Computed values

With rSCAN, we obtain for LaPdInGa (Cmmm, orthorhombic) an electronic DOS in a window of about ±0.2 eV centered on the Fermi energy of 0.608 states/eV per atom. With LDA, we obtain for Ti2VCu3 (P3m1, trigonal) (constrained to the Ti2TaCu3 lattice) an electronic DOS in a window of about ±0.2 eV centered on the Fermi energy of 1.131 states/eV per atom. Calculations on Nb2VN3 (P-3m1, trigonal) (at 6 GPa) with PBEsol yield an electronic DOS in a window of about ±0.2 eV centered on the Fermi energy of 0.584 states/eV per atom. Calculations on HfNiSi2 (Pmn2_1, orthorhombic) (+1% isotropic strain within the (001) plane) with LDA (VWN) yield an electronic DOS in a window of about ±0.2 eV centered on the Fermi energy of 0.295 states/eV per atom. Calculations on rock-salt InN (Fm-3m) (-0.75% uniaxial strain along [001]) with LDA (remark: doubtful: the result may owe much to the strain of another method's geometry) yield an electronic DOS in a window of about ±0.2 eV centered on the Fermi energy of 0.033 states/eV per atom. With PBEsol, we obtain for TaSiC2 (P3m1, trigonal) (-1% isotropic strain within the (0001) plane) an electronic DOS in a window of about ±0.2 eV centered on the Fermi energy of 0.237 states/eV per atom, an energy relative to the unstrained structure of 3.614 meV per atom and a mean biaxial stress (tension positive) of -4.246 GPa. With rev-vdW-DF2, we obtain for cubic zirconium mononitride an electronic DOS in a window of about ±0.2 eV centered on the Fermi energy of 0.335 states/eV per atom and an average band velocity magnitude at E_F of 10.16 10⁵ m/s. Calculations on Ge2SiC (P3m1, trigonal) (+3% isotropic strain within the (0001) plane) with LDA (remark: doubtful) yield an electronic DOS in a window of about ±0.2 eV centered on the Fermi energy of 0.128 states/eV per atom. Calculations on CuZnSSe (P3m1, trigonal) (+2% isotropic strain within the (10-10) plane) with WC yield an electronic DOS in a window of about ±0.2 eV centered on the Fermi energy of 0.492 states/eV per atom and an average band velocity magnitude at E_F of 3.783 10⁵ m/s. Calculations on VTaSi4 (C2/m, monoclinic) with r²SCAN (remark: doubtful: the average over energy may be far from the value at the Fermi level itself, and can even change the other way) yield an electronic DOS in a window of about ±0.2 eV centered on the Fermi energy of 0.315 states/eV per atom. With r²SCAN, we obtain for WSiC2 (P3m1, trigonal) (+2.4% isotropic strain within the (10-10) plane) an electronic DOS in a window of about ±0.2 eV centered on the Fermi energy of 0.358 states/eV per atom. Calculations on InSbSeTe2 (Imm2) with PBEsol yield an electronic DOS in a window of about ±0.2 eV centered on the Fermi energy of 0.418 states/eV per atom. With PBE+D3(BJ), we obtain for TiMoSe4 (P-6m2, hexagonal) (+0.75% shear, axes [0001] and [11-20]) (remark: doubtful) an electronic DOS in a window of about ±0.2 eV centered on the Fermi energy of 0.229 states/eV per atom. Calculations on Ba2RuSnO6 (P4/mmm, tetragonal) (+2% [100] uniaxial strain) with revTPSS yield an electronic DOS in a window of about ±0.2 eV centered on the Fermi energy of 0.270 states/eV per atom, a spin polarization ratio near the Fermi energy of -72.71 % and a largest atomic spin magnetic moment of 1.484 Bohr magnetons. With LDA, we obtain for ZrTaSiGe (Pmmm, orthorhombic) (at 12 GPa) an electronic DOS in a window of about ±0.2 eV centered on the Fermi energy of 0.429 states/eV per atom. With PBEsol, we obtain for Ti3PtSi4 (Pm, monoclinic) (-1.5% [001] uniaxial strain) an electronic DOS in a window of about ±0.2 eV centered on the Fermi energy of 0.646 states/eV per atom, an energy relative to the unstrained structure of 1.164 meV per atom and a uniaxial tensile stress (negative in compression) of -1.401 GPa. Calculations on Ru2IrNi2Al5 (P4mm, tetragonal) (+1.5% isotropic strain within the (001) plane) with PBEsol yield an electronic DOS in a window of about ±0.2 eV centered on the Fermi energy of 0.458 states/eV per atom, an energy relative to the unstrained structure of 6.143 meV per atom and a mean biaxial stress (tension positive) of 5.262 GPa. With PBEsol, we obtain for Zn2SnSe2Te (P3m1) (at 1.5 GPa) (remark: doubtful: it relaxed to a cell whose proportions differ from the given one's by over 8%) an electronic DOS in a window of about ±0.2 eV centered on the Fermi energy of 0.138 states/eV per atom. Calculations on SrPbO3 (Pm-3m) with PBE yield an electronic DOS in a window of about ±0.2 eV centered on the Fermi energy of 0.128 states/eV per atom and an energy relative to the Cmcm phase of 119.9 meV per atom. When unstrained Fe0.5Ni0.5 (alloy, Fm-3m) is measured, the ordered moment is 2.54 μB (single crystal, for Fe, 300 K, disordered, neutron scattering). Calculations on L10 FeNi (-3% [110] uniaxial strain) with PBE yield an electronic DOS in a window of about ±0.2 eV centered on the Fermi energy of 0.621 states/eV per atom, an average band velocity magnitude at E_F of 4.584 10⁵ m/s, a spin polarization ratio near the Fermi energy of -25.93 %, a largest atomic spin magnetic moment of 2.536 Bohr magnetons, an energy relative to the unstrained structure of 3.612 meV per atom and a uniaxial tensile stress (negative in compression) of -3.212 GPa. Calculations on CrTaTe4 (P2/m, monoclinic) with r²SCAN yield an electronic DOS in a window of about ±0.2 eV centered on the Fermi energy of 0.262 states/eV per atom, a spin polarization ratio near the Fermi energy of -11.01 % and a largest atomic spin magnetic moment of 3.082 Bohr magnetons. Calculations on In2NSb (P-4m2, tetragonal) with PBE (remark: doubtful) yield an electronic DOS in a window of about ±0.2 eV centered on the Fermi energy of 0.389 states/eV per atom. With PBE, we obtain for Ni2B (I4/mcm) (on the lattice of Fe2B) an electronic DOS in a window of about ±0.2 eV centered on the Fermi energy of 0.634 states/eV per atom. With PBEsol, we obtain for TiIn (P4/mmm, tetragonal) (-0.75% [100] uniaxial strain) an electronic DOS in a window of about ±0.2 eV centered on the Fermi energy of 0.792 states/eV per atom, an average band velocity magnitude at E_F of 3.699 10⁵ m/s, an energy relative to the unstrained structure of 0.712 meV per atom and a uniaxial tensile stress (negative in compression) of -1.205 GPa.